First-principles data

Compound; Space group; Case; Functional; Theoretical bandgap energy [eV]
ZrTi4C5; I4/m; -; HSE06; 0.00
tetragonal SrLa2S2F4; I4/mmm, #139; -0.5% biaxial strain in the (001) plane; r2SCAN+rVV10; 2.16